We ran LAK on orthorhombic LuCuO3 (Pbcm, orthorhombic) (remark: doubtful: it includes the strain energy of another functional's geometry) and found that its ΔHf is -2.36 eV atom⁻¹.
We ran PET-OMat-S (machine-learned potential) on orthorhombic Ru4NiCu3Al8 (Amm2, orthorhombic) and found that its ΔHf is -0.54 eV atom⁻¹.